First-principles data

formula & symmetry & system & method & remark & highest zone-center phonon frequency [cm⁻¹] \\
\hline
Mo5Lu & P4/mmm & -1% uniaxial strain along [100] & DFT-PBEsol & without LO-TO splitting & 263 \\
Cs2Na2HfSe3S & P1 & - & DFT-r2SCAN & without LO-TO splitting & 367 \\